Computed values

crystal  space group  case  theory  N(E) within ~0.2 eV of E_F [states/eV per atom]
(10-10)-oriented hexagonal Ga3Pt2Sc3 surface  #189  18.3 Å film  LDA  0.595